DFT results

formula	space group	system	functional	electron affinity [eV]
monoclinic Ba2Zr3O8	No. 12	(110)-oriented surface, slab thickness = 11.5 Å	SG4	1.19
tetragonal BaGaAlTe4	No. 125	(100)-oriented surface, slab thickness = 8.4 Å	DFT-r2SCAN	3.71
In5P4Sb	-	(010) film, about 11 Å thick ({110} on the underlying cubic axes), with As for the outermost P	DFT-HSE06	3.90
tetragonal ordered Sc0.5Al0.5N	No. 129	(110)-oriented surface, slab thickness = 10.8 Å	DFT-HSE06	2.37
monoclinic ordered Sn0.8Ge0.2Se2	No. 12	two-dimensional structure, 1-layer slab	r2SCAN+D3(BJ)	5.43
NaBeP	P63/mmc	(11-20) surface, 7.3 Å film	DFT-PBEsol	2.92
cubic Cs2RbFeF6	No. 225	(110)-oriented surface, slab thickness = 6.5 Å	DFT-r2SCAN	2.80
orthorhombic Sn2ZnO3	No. 31	two-dimensional structure, 1-layer slab	HLE16	3.23